formula & space group & method & remark & result \\
\hline
tetragonal Al$_{2}$MnTi & P4/mmm & DFT-PBEsol & - & density of states within about 0.4 eV of the Fermi level 0.747 states/eV per atom; spin polarisation near the Fermi level -19.75 %; largest spin moment on one atom 2.293 μB \\
rhombohedral AgCo & R-3m & DFT-HSE06 & doubtful: the cells may be in different spin or electronic states, so their differences needn't come from the stated change & density of states within about 0.4 eV of the Fermi level 0.479 states/eV per atom; spin polarisation near the Fermi level -52.15 % \\